According to LDA, cubic Ti₂CoPb (F4̄3m) has a magnetic moment of 0.7 μB/atom.

At the HSE06 level, tetragonal scheelite BiVO₄ shows a calculated band gap of 3.2 eV.